Computed values

DFT (PBE) gives Fe2BeB2 (P4/mbm) a volume of 7.8 Å³ per atom. DFT (r2SCAN) gives WNiIr (Imm2) an energy of formation of -0.20 eV per atom.